delta-Al<sub>3</sub>Pd<sub>2</sub>, germanium on the palladium site, x_Ge = 5.56% by GGA-PBEsol -> density of states within about 0.4 eV of the Fermi level 0.221 states/eV per atom
trigonal C<sub>6</sub>NbSi<sub>3</sub>Ti<sub>2</sub> (P3m1), indium on the titanium site (site 1 of 2), 1 out of 6 by r²SCAN -> lattice constant a 3.211 Å, lattice constant c 16.24 Å, mean distance from the doped site to its 4 nearest neighbours 2.221 Å, change in volume per atom 1.310 %
monoclinic Ag<sub>2</sub>SSc<sub>2</sub>Se<sub>7</sub>Ti<sub>2</sub> (Cm) by B1WC (remark: doubtful: it includes the strain energy of another functional's geometry) -> energy of mixing from ScAgTiS4 and ScAgTiSe4 in the Imma structure 3.685 meV/atom
trigonal MoSe<sub>3</sub>SnTe (P3m1), antimony on the tellurium site, 1 out of 4 by HSE -> density of states within about 0.4 eV of the Fermi level 0.188 states/eV per atom
orthorhombic Sc<sub>2</sub>SeSi (Cmcm), (001) slab, 7.4 Å thin film by GGA-PBEsol (remark: doubtful: the average over energy may be far from the value at the Fermi level itself, and can even change the other way) -> density of states within about 0.2 eV of the Fermi level 0.690 states/eV per atom
orthorhombic Li<sub>2</sub>S<sub>3</sub>Si (Imm2) by DD-RSH-CAM -> median energy of the optical transitions 8.810 eV
rhombohedral Al<sub>2</sub>PtSr (R-3m), (11-20) slab, 8.6 Å thin film by MGGAC -> calculated band gap 0.00 eV
monoclinic GeSi<sub>6</sub>Sn<sub>3</sub> (Cm), neutral silicon vacancy (site 4 of 6), 30-atom cell, chemical potentials of the pure elements by AM05 (remark: doubtful: it includes the strain energy of another functional's geometry) -> formation energy 1.31 eV
tetragonal AsBa<sub>2</sub>F<sub>2</sub>SbZn<sub>2</sub> (P4mm), gold on the zinc site, 1 out of 8 by BEEF-vdW (remark: doubtful: it includes the strain energy of another functional's geometry) -> substitution energy 0.45 eV
triclinic HS<sub>2</sub>Sb (P-1), neutral native antimony interstitial, 32-atom simulation cell by r2SCAN+D3(BJ) -> largest shift of a host atom 0.677 Å
CaTaNO2 (I4/mcm) by SOGGA -> calculated smallest direct gap 1.203 eV; vs experimental value: CaTaNO2 (Pnma): optical gap 2.4 eV (powder, diffuse reflectance onset)
NbW2S3Se3 (P3m1), neutral W vacancy (site 2 of 2), 36-atom cell by DFT-LDA (remark: doubtful: the cells may differ in a second way, such as a distortion that only some of them made, so their differences needn't come from the stated change) -> density of states within about 0.4 eV of the Fermi level 0.455 states/eV per atom
tetragonal CrGeO<sub>4</sub> (I4<sub>1</sub>md), (110) slab, 4.4 Å thin film by GGA-PBEsol -> electron affinity 6.29 eV
GeC (P2/m), neutral Ge vacancy (site 2 of 2), 32-atom cell by DFT-LDA -> calculated gap between filled and empty levels 0.000 eV
tetragonal AgAl<sub>2</sub>FeRh<sub>4</sub> (P4/mmm) by r²SCAN -> net magnetic moment 0.60 μB/atom
TaNbVW (F-43m), (110) surface, 11.2 Å film by HISS+SOC (remark: doubtful: it includes the strain energy of another functional's geometry) -> surface energy 2.83 J/m2
Ba3Hf2MnO9 (P-3m1), neutral Cu interstitial, 30-atom cell by r²SCAN -> net spin moment of the cell 7 μB, largest spin moment on one atom 3.632 μB
orthorhombic InSn<sub>3</sub>Ti<sub>12</sub> (Pmmm), neutral titanium vacancy (site 1 of 5), 32-atom cell, chemical potentials of the pure elements by r²SCAN -> formation energy 1.72 eV
Sc5Ir3 (P-1), Ti substituting for Sc (site 2 of 3), 1 in 20 by HSE -> density of states within about 0.4 eV of the Fermi level 0.506 states/eV per atom
Mg3La4Co2 (P2/m), neutral La vacancy (15-fold site), 36-atom cell, from the pure elements by DFT-LDA (remark: doubtful: it includes the strain energy of another functional's geometry) -> formation energy 2.63 eV
orthorhombic Bi<sub>2</sub>S<sub>4</sub>Sr (Cmcm), arsenic on the sulfur site (next to 4 Bi), x_As = 12.5% by HSE (remark: doubtful) -> largest spin moment on one atom 0.612 μB
H<sub>4</sub>IN phase III, 2D sheet, thickness of 2 layers by HSE06+D3 (remark: doubtful: two programs disagree under rVV10) -> height between the outermost atoms 8.176 Å
hexagonal CuPSr (P-6m2) by HSE (remark: doubtful: it includes the strain energy of another functional's geometry) -> formation energy -0.90 eV/atom
orthorhombic HfNZr<sub>2</sub> (Cmc2<sub>1</sub>), (100) slab, 4.8 Å thin film by r²SCAN -> mean distance to the nearest neighbour 2.128 Å, distance between the film's outermost nuclei 3.093 Å, shortest distance between two atoms 2.021 Å